Simulation summary

We ran DFT (r2SCAN) on a Ga atom (bonded to 5 O at 1.85 to 2.10 Å) in amorphous In-Ga-Zn oxide (In:Ga:Zn = 1:2:1) (defect-free, quenched sample 7) (remark: such values missed their lab check; a learned potential made the glass) and found that its quadrupole coupling C_Q of ⁷¹Ga is -11.3 MHz and its field-gradient asymmetry η is 0.83.
We ran hybrid DFT (HSE06) on the Ge(Al)–Be(Al) complex in wurtzite aluminum nitride (charge +1, spin 1/2, about C1 symmetry, nucleus: Al with 4 N at 1.87 to 1.90 Å, 1.89 Å from the atom with the most spin) (remark: the isotropic part lacks core polarization) and found that its isotropic ²⁷Al hyperfine coupling a is -27.0 MHz and its axial ²⁷Al hyperfine coupling b (A∥ = a + 2b) is 1.02 MHz.
We ran r2SCAN-D4/SMD//B3LYP-D4 with no outer waters and a literature proton hydration energy on the acid–base equilibrium [Mn(C2H7NO)(H2O)4]²⁺ ⇌ H⁺ + [Mn(C2H7NO)(OH)(H2O)3]⁺ in aqueous medium (ligand, in any protonation state: ethanolamine) (remark: the same calculation in ωB97M-V/SMD missed its lab check; the method's mean absolute error on like measurements is 4.0 log units) and found that its pKa at 25 °C is 10.4.
We ran PBEsol on HSE06 geometries on the Ru(Ti) defect in tetragonal strontium titanate (I4/mcm) (charge +1, spin 3/2, about C1 symmetry, nucleus: Ti with 6 O at 1.87 to 2.04 Å, 3.93 Å from the atom with the most spin, mean of 3 alike) (remark: not checked against measurements; some of the distortion may be the host's own) and found that its quadrupole coupling eQVzz/h of ⁴⁷Ti is 10.8 MHz.
When an O atom (bonded to 3 Hf at 2.06 to 2.17 Å; 2.7 Å from the defect's centre; 4.7 Å into the monoclinic HfO2(010) from the electrode's outer plane) at Ti on Hf's site (2.9 Å into the monoclinic HfO2(010) from the electrode's outer plane) in a stack of TiN(001)/m-HfO2(010)/TiN(001) stack with 7.5 extra O atoms per nm² is calculated with PBEsol ΔSCF on r2SCAN geometries (remark: atoms' shifts narrowly missed their lab check; one small model of the interface; the oxide's binding energies are probably too high), the core-level O 1s binding energy (from the Fermi level, calibrated to one measured line) is 530.31 eV.
When the V(O)–Nb(Hf) complex in m-hafnium oxide (charge +2, spin 1/2, on the O site with 3 Hf at a mean 2.08 Å, about C1 symmetry, nucleus: O with 1 Nb at 1.97 Å and 2 Hf at 2.12 to 2.17 Å, 1.97 Å from the atom with the most spin) is calculated with hybrid DFT (HSE06), the isotropic ¹⁷O hyperfine coupling a is 2.54 MHz, the axial ¹⁷O hyperfine coupling b (A∥ = a + 2b) is -5.99 MHz, the quadrupole coupling eQVzz/h of ¹⁷O is -2.22 MHz, the field-gradient asymmetry η is 0.82, the net spin on the atom (in its Voronoi cell) is 0.055 electrons and the net p spin on the atom (in its PAW sphere) is 0.009 electrons.
We ran PBE0-D3(BJ)/SMD//B3LYP-D4 on aqueous H3PO4 attack breaking the Si-O bond of Si(CH2OH)(OH)2-OSiH3 (cluster model of a low-k dielectric film or a silane monolayer) (plus 3 explicit H2O, etchant conc. 1 M, proceeding associatively) (remark: this method missed its lab check) and found that its Gibbs energy of the reactant complex relative to the separated reactants (25 °C) is 0.9 kJ/mol, its Gibbs energy of the first intermediate relative to the separated reactants (adduct, 25 °C) is 42.0 kJ/mol, its Gibbs energy of the second transition state relative to the separated reactants (H transfer, 25 °C) is 58.2 kJ/mol, its Gibbs energy of the second intermediate relative to the separated reactants (adduct, 25 °C) is 56.3 kJ/mol, its Gibbs energy of the third transition state relative to the separated reactants (Si-O breaks, 25 °C) is 59.7 kJ/mol and its Gibbs energy of the product complex relative to the separated reactants (25 °C) is 18.2 kJ/mol.
We ran HISS on N_O defect near the interface between amorphous Al2O3 and the amorphous InGaZnO4 beneath it (5.2 Å into the amorphous Al2O3 from interface 2, at a site bonded to 3 Al, Fermi level at the VBM of amorphous InGaZnO4, against N2 molecules and O2 molecules) (remark: one site in one model; not checked against measurements) and found that its formation energy (charge 0) is 5.85 eV and its formation energy (charge -1) is 9.16 eV.